{"compound": "LaRh2O6", "space_group": "P-31m", "method": "r²SCAN", "crystal density [g/cm³]": 6.100, "mean NN distance [angstrom]": 2.017, "length of lattice vector a [angstrom]": 5.193, "lattice parameter c [angstrom]": 5.137, "average distance from Rh to its 6 nearest neighbors [angstrom]": 1.966}